First-principles data

## SrPbTi$_2$O$_6$ (Amm2)
r²SCAN results
mean Sr Bader volume: 15.7 Å³
mean Pb Bader volume: 19.1 Å³
mean Ti Bader volume: 6.9 Å³
mean O Bader volume: 12.5 Å³

## La$_2$Pd$_5$Cu$_5$ (Pmmm)
r²SCAN results
Fermi-level DOS projected onto La 5d orbitals (per eV per La atom): 0.54
Fermi-level DOS projected onto La 4f orbitals (per eV per La atom): 0.056
Fermi-level DOS projected onto Pd 4d orbitals (per eV per Pd atom): 0.18
Fermi-level DOS projected onto Cu 3d orbitals (per eV per Cu atom): 0.089

## Nb$_5$Ir$_4$Pt (P4/mmm)
r²SCAN results
DOS at E$_F$ with SOC: 0.77 per eV per atom
cohesive energy including spin-orbit coupling: 6.86 eV atom⁻¹

## Sc$_2$Pt$_4$Al$_3$ (Cmce)
r²SCAN results
mean Sc Bader volume: 10.9 Å³
mean Pt Bader volume: 27.4 Å³
mean Al Bader volume: 5.8 Å³